First-principles data

Task: estimate the r²SCAN with semicore states result for an In atom (bonded to 5 O at 2.06 to 2.35 Å) in non-crystalline InGaZnO4 formed by cooling at 270 kelvin per picosecond (defect-free, quenched sample 4) (remark: such values missed their lab check, which had only other elements; a learned potential made the glass).
Answer: quadrupole coupling constant C_Q of ¹¹⁵In 271 MHz